With optB88-vdW//r2SCAN+rVV10, we obtain for the reaction [C5H7O2]* + Hf(OiPr)4 → OiPr* + [C5H7O2]Hf(OiPr)3 (Hf(OiPr)4 = tetraisopropoxohafnium) at a full inhibitor layer of acetylacetone (enol) (bound by Hacac + NH2* → C5H7O2* + NH3; 3.4 per nm²) on amorphous Si3N4 with 4.3 NH2 and 4.3 NH per nm² (1.16 nm² cell) (remark: not checked against measurements; crowded by its periodic images; from a constrained structure, not a true saddle; its edge-sharing tetrahedra may be unusually reactive; one patch of a glass that a learned potential made; the slab has a lower form) a transition-state energy relative to the adsorbed state of 5.68 eV.